{"formula": "Li5Fe3O8", "sg": "C2", "xc": "r²SCAN+U", "mass density [g/cm³]": 3.98, "formation energy ΔEcp relative to the most competing phases [meV per atom]": 16}
{"formula": "Cs2Cu3SbF11", "sg": "Pm", "xc": "r²SCAN+U", "mass density [g/cm³]": 4.61}
{"formula": "Au4S", "sg": "Pm", "xc": "r²SCAN+rVV10", "mass density [g/cm³]": 13.82, "formation energy ΔEcp relative to the most competing phases [meV per atom]": 40, "cohesive energy (E_coh) [eV per atom]": 3.66, "D(EF) [per eV per atom]": 0.20}
{"formula": "AgAu5Se3", "sg": "C2/m", "xc": "r²SCAN+rVV10", "mass density [g/cm³]": 11.11, "formation energy ΔEcp relative to the most competing phases [meV per atom]": 33, "cohesive energy (E_coh) [eV per atom]": 3.42, "D(EF) [per eV per atom]": 0.12}
{"formula": "La3YO6", "sg": "R-3", "xc": "r²SCAN", "mass density [g/cm³]": 5.71, "formation energy ΔEcp relative to the most competing phases [meV per atom]": 3, "cohesive energy (E_coh) [eV per atom]": 7.02}
{"formula": "Cr2ReO6", "sg": "P42/mnm", "xc": "r²SCAN", "mass density [g/cm³]": 6.99, "formation energy ΔEcp relative to the most competing phases [meV per atom]": 10, "cohesive energy (E_coh) [eV per atom]": 5.63}
{"formula": "ZnPd2SiO5", "sg": "P2221", "case": "nonmagnetic calculation", "xc": "r²SCAN", "mass density [g/cm³]": 5.79, "cohesive energy (E_coh) [eV per atom]": 4.76, "D(EF) [per eV per atom]": 0.083}
{"formula": "Ca3TiO4", "sg": "R-3m", "xc": "r²SCAN+U", "mass density [g/cm³]": 3.75, "formation energy ΔEcp relative to the most competing phases [meV per atom]": 66}
{"formula": "YCoSi2", "sg": "Immm", "xc": "r²SCAN", "mass density [g/cm³]": 5.27, "formation energy ΔEcp relative to the most competing phases [meV per atom]": 74, "cohesive energy (E_coh) [eV per atom]": 5.22, "D(EF) [per eV per atom]": 0.33}
{"formula": "BaHf5Sn3", "sg": "Immm", "xc": "r²SCAN", "mass density [g/cm³]": 10.16, "formation energy ΔEcp relative to the most competing phases [meV per atom]": 109, "cohesive energy (E_coh) [eV per atom]": 5.19, "D(EF) [per eV per atom]": 0.78}
{"formula": "Mg2Al4ZrSiN8", "sg": "P1", "xc": "r²SCAN", "mass density [g/cm³]": 3.58, "cohesive energy (E_coh) [eV per atom]": 5.64}
{"formula": "ε1-copper germanide", "case": "nonmagnetic calculation", "xc": "r²SCAN+rVV10", "mass density [g/cm³]": 8.95, "cohesive energy (E_coh) [eV per atom]": 4.11, "D(EF) [per eV per atom]": 0.259}
{"formula": "Nb5Co4Ge", "sg": "P2/c", "xc": "r²SCAN", "mass density [g/cm³]": 8.93, "formation energy ΔEcp relative to the most competing phases [meV per atom]": 52, "cohesive energy (E_coh) [eV per atom]": 5.69, "D(EF) [per eV per atom]": 0.78}
{"formula": "ZrMnP2S", "sg": "Cmmm", "xc": "r²SCAN+rVV10", "mass density [g/cm³]": 4.92, "formation energy ΔEcp relative to the most competing phases [meV per atom]": 205, "cohesive energy (E_coh) [eV per atom]": 4.86, "D(EF) [per eV per atom]": 0.28}
{"formula": "AlSiCN", "sg": "Pna21", "xc": "r²SCAN", "mass density [g/cm³]": 3.24, "formation energy ΔEcp relative to the most competing phases [meV per atom]": 122, "cohesive energy (E_coh) [eV per atom]": 6.01}
{"formula": "Ge2C", "sg": "C2/m", "xc": "r²SCAN", "mass density [g/cm³]": 4.42, "formation energy ΔEcp relative to the most competing phases [meV per atom]": 88, "cohesive energy (E_coh) [eV per atom]": 5.04, "D(EF) [per eV per atom]": 0.02}
{"formula": "PtGaTaTe5", "sg": "P-3", "xc": "r²SCAN+rVV10", "mass density [g/cm³]": 7.96, "formation energy ΔEcp relative to the most competing phases [meV per atom]": 125, "cohesive energy (E_coh) [eV per atom]": 4.05, "D(EF) [per eV per atom]": 0.31}
{"formula": "Nb5MoBiSb", "sg": "Pmm2", "xc": "r²SCAN", "mass density [g/cm³]": 10.05, "formation energy ΔEcp relative to the most competing phases [meV per atom]": 78, "cohesive energy (E_coh) [eV per atom]": 5.48, "D(EF) [per eV per atom]": 0.39}
{"formula": "triclinic tungsten(VI) oxide", "sg": "P-1", "xc": "r²SCAN", "mass density [g/cm³]": 7.19, "formation energy ΔEcp relative to the most competing phases [meV per atom]": -49, "cohesive energy (E_coh) [eV per atom]": 6.44, "expt.": "density = 7.16 g/cm³ (triclinic), cohesive energy = 6.3084 eV per atom (triclinic, 0 K)"}
{"formula": "Ru5B2", "sg": "C2/c", "xc": "r²SCAN", "mass density [g/cm³]": 10.87, "formation energy ΔEcp relative to the most competing phases [meV per atom]": 122, "cohesive energy (E_coh) [eV per atom]": 6.35, "D(EF) [per eV per atom]": 0.88}
{"formula": "Be3WN4", "sg": "I-42m", "xc": "r²SCAN", "mass density [g/cm³]": 6.21, "formation energy ΔEcp relative to the most competing phases [meV per atom]": 16, "cohesive energy (E_coh) [eV per atom]": 5.77}
{"formula": "Ta2Se5", "sg": "P21/m", "xc": "r²SCAN+rVV10", "mass density [g/cm³]": 7.81, "formation energy ΔEcp relative to the most competing phases [meV per atom]": 11, "cohesive energy (E_coh) [eV per atom]": 5.14, "D(EF) [per eV per atom]": 0.16}
{"formula": "Sr2AlS3", "sg": "Pmc21", "xc": "r²SCAN", "mass density [g/cm³]": 3.16, "formation energy ΔEcp relative to the most competing phases [meV per atom]": 212, "cohesive energy (E_coh) [eV per atom]": 4.49}
{"formula": "Au2Al3", "sg": "R-3m", "xc": "r²SCAN", "mass density [g/cm³]": 8.42, "cohesive energy (E_coh) [eV per atom]": 3.96, "D(EF) [per eV per atom]": 0.279}
{"formula": "Ba2RuO6", "sg": "Amm2", "xc": "r²SCAN", "mass density [g/cm³]": 5.84, "formation energy ΔEcp relative to the most competing phases [meV per atom]": 52, "cohesive energy (E_coh) [eV per atom]": 4.93, "D(EF) [per eV per atom]": 0.23}
{"formula": "RuIr3", "sg": "P63/mmc", "xc": "r²SCAN", "mass density [g/cm³]": 20.03, "formation energy ΔEcp relative to the most competing phases [meV per atom]": 43, "cohesive energy (E_coh) [eV per atom]": 6.92, "D(EF) [per eV per atom]": 1.04}
{"formula": "YRu3P4", "sg": "Pc", "xc": "r²SCAN+rVV10", "mass density [g/cm³]": 6.80, "formation energy ΔEcp relative to the most competing phases [meV per atom]": 180, "cohesive energy (E_coh) [eV per atom]": 5.62, "D(EF) [per eV per atom]": 0.34}
{"formula": "CaCuMgVSe4", "sg": "P1", "xc": "r²SCAN", "mass density [g/cm³]": 4.58, "formation energy ΔEcp relative to the most competing phases [meV per atom]": 77, "cohesive energy (E_coh) [eV per atom]": 4.05, "D(EF) [per eV per atom]": 0.16}
{"formula": "CoZn2Sn", "sg": "P42/mnm", "xc": "r²SCAN+rVV10", "mass density [g/cm³]": 7.67, "formation energy ΔEcp relative to the most competing phases [meV per atom]": 133, "cohesive energy (E_coh) [eV per atom]": 2.88, "D(EF) [per eV per atom]": 0.20}
{"formula": "MgVO3", "sg": "Cmcm", "xc": "r²SCAN+U", "mass density [g/cm³]": 2.95, "formation energy ΔEcp relative to the most competing phases [meV per atom]": -1}
{"formula": "ZrB3", "sg": "P-3m1", "xc": "r²SCAN", "mass density [g/cm³]": 5.38, "formation energy ΔEcp relative to the most competing phases [meV per atom]": 53, "cohesive energy (E_coh) [eV per atom]": 6.81, "D(EF) [per eV per atom]": 0.13}
{"formula": "Ga2AlB3", "sg": "P-1", "case": "nonmagnetic calculation", "xc": "r²SCAN", "mass density [g/cm³]": 4.61, "cohesive energy (E_coh) [eV per atom]": 4.57, "D(EF) [per eV per atom]": 0.164}